DFT results

hafnium niobium bismuth phosphide (Hf3NbBi2P2) (space group P3m1), with the lattice vectors of Hf3ZrBi2P2 by r²SCAN -> calculated VBM–CBM gap 0.00 eV
rubidium potassium indium iodide (Rb2KInI4) (space group P2/m) by GGA-PBEsol (remark: without LO-TO splitting) -> highest Γ-point phonon frequency 110 cm⁻¹
barium strontium calcium selenide (Ba2SrCaSe4) (space group P2/m) by HSE06 -> calculated VBM–CBM gap 2.82 eV
ScIrNiIn intermetallic (space group F-43m) by GGA-PBEsol -> DOS near EF (about ±0.2 eV) 0.598 states/eV per atom, ⟨vF⟩ 4.712 10⁵ m/s, Drude plasma energy ħω_p averaged over directions 5.232 eV, mean ρ0 × λ over crystal directions 9.972 10⁻¹⁶ Ω m²